trigonal SrSbAsO6 [P312, trigonal] by r²SCAN -> bulk modulus 113 GPa
hexagonal Mg6In2Ga [P-62m, hexagonal] by r²SCAN -> bulk modulus 48 GPa
tetragonal MgBeSn2As4 [I-4, tetragonal] by r2SCAN+rVV10 -> bulk modulus 62 GPa
CuMnGaO4 [P4122] by r2SCAN+U -> bulk modulus 178 GPa
Y3Se [R-3m] by r2SCAN+rVV10 -> bulk modulus 54 GPa
GeRuS [Pmn21] by r²SCAN -> bulk modulus 153 GPa
orthorhombic BaSrMgSe3 [Pnma, orthorhombic] by r2SCAN+rVV10 -> bulk modulus 43 GPa
La2Pt4GeSi3 [P-4m2] by r²SCAN -> bulk modulus 150 GPa
Mn4Ga11 [P-1] by r²SCAN -> bulk modulus 73 GPa
tetragonal CaCuAgSi2 [I-4m2, tetragonal] by r²SCAN -> bulk modulus 92 GPa
tetragonal ScRu2P2 [I4/mmm, tetragonal] by r²SCAN -> bulk modulus 199 GPa
KNdW2O8 [C2/m] by r²SCAN -> bulk modulus 99 GPa
tetragonal MnOF [P41212, tetragonal] by r2SCAN+U -> bulk modulus 170 GPa
tetragonal Zn2GeSiAs4 [I-42m, tetragonal] by r²SCAN -> bulk modulus 73 GPa
tetragonal LaZnGeO [P4/nmm, tetragonal] by r²SCAN -> bulk modulus 68 GPa
trigonal VWP2 [P-3m1, trigonal] by r²SCAN -> bulk modulus 215 GPa